Simulation summary

- AlN(0001), with OH on three in four of the top Al atoms and H2O on the rest, N atom (in C8H26HfN4; bonded to 2 C and Hf; one of 2 alike) of reacted Hf(NMe2)4 (turned into C8H26HfN4 (with H2 from the slab, on O)), coverage 1.00 per nm²: r²SCAN+rVV10 (remark: the slab has an unscreened polarization field; the surface is metastable, as it has a lower form; other products may be lower) smallest bonded N–C distance 1.45 Å, longest N–C bond length 1.46 Å, d(N–Hf) 2.08 Å, height z (z = 0 at the top heavy atom of the adsorbate-free surface) 4.4 Å
- hydroxylated (001) face of anatase-phase TiO2 bearing 4.7 terminal OH groups per square nanometer, N atom (bonded to 2 C and Hf; one of 2 alike) of intact adsorbed HfCp(NMe2)3, coverage 0.78 per nm²: r²SCAN+rVV10 (remark: the real surface's full reconstruction is left out; at best metastable, as a reacted form is lower) smallest bonded N–C distance 1.45 Å, longest N–C bond length 1.46 Å, d(N–Hf) 2.03 Å, height z (z = 0 at the top heavy atom of the adsorbate-free surface) 2.5 Å
- F-terminated amorphous SiO2 (4.1 F nm⁻²), N atom (bonded to 3 C; one of 2 alike) of intact adsorbed 1,3-dimethylimidazol-2-ylidene, coverage 0.69 per nm²: r²SCAN+rVV10 (remark: one small patch, and a learned potential made the glass; the surface is metastable, as it has a lower form) smallest bonded N–C distance 1.36 Å, longest N–C bond length 1.46 Å, height z (z = 0 at the top heavy atom of the adsorbate-free surface) -0.8 Å